Computed values

compound & space group & case & functional & remark & result & observed \\
\hline
W3MoO12 & P4/mmm & - & LDA & - & volume 13.6 Å³/atom & - \\
CoNiGeSi & P2$_1$, No. 4 & - & PBE & - & volume 11.9 Å³/atom & - \\
WSe3 & P-421m & - & PBE & - & calculated band gap 0.58 eV & - \\
copper indium gallium telluride Cu$_2$InGaTe$_4$ & I$\bar{4}$, No. 82 & - & PBE & - & volume 29.8 Å³/atom & - \\
VPF & Cmmm, No. 65 & lattice fixed to that of NbPF & PBEsol & - & mean distance to the nearest neighbour 2.189 Å; mean distance from the V site to its first shell of neighbours 2.125 Å & - \\
yttrium trichloride & - & free-standing 2D crystal & PBEsol & - & mean distance to the nearest neighbour 2.626 Å; height between the outermost atoms 2.976 Å; lattice constant a 6.848 Å; mean distance from the Y site to its 6 nearest neighbours 2.626 Å & - \\
intermetallic Ag$_4$PdNiSn$_2$ & P$\bar{4}$m2, No. 115 & +4.5% shear, axes [001] and [110] & PW91 & doubtful: it includes the strain energy of another functional's geometry & energy relative to the unstrained cell 6.952 meV/atom & - \\
β-silver monoiodide & - & - & PBEsol & - & calculated band gap 1.23 eV & band gap = 2.8 eV (wurtzite, 300 K) \\
molybdenum rhenium selenide MoReSe$_4$ & P$\bar{6}$m2, No. 187 & - & rVV10 & - & density 7.765 g/cm³; mean distance to the nearest neighbour 2.565 Å; lattice constant a 3.382 Å; lattice constant c 12.91 Å; mean distance from the Se site to its 3 nearest neighbours 2.565 Å & - \\
tetragonal perovskite lead titanium oxide & - & at 10 gigapascals & PBEsol & doubtful & lattice constant c 3.905 Å; change in volume -8.040 % & PbTiO3 (tetragonal, P4mm) at ambient pressure: a = 3.902, c = 4.147 Å \\
lithium fluoride Li$_2$F & P$\bar{3}$m1, No. 164 & under uniaxial strain of +1.6% in the [11$\bar{2}$0] direction & PBEsol & - & volume 11.9 Å³/atom & - \\
SnGeSe4 & - & sheet, +2.4% biaxial strain in its plane & PET-OMAD-S (machine-learned potential) & - & lowest optical phonon at the zone centre (negative if imaginary) 62.68 cm⁻¹ & - \\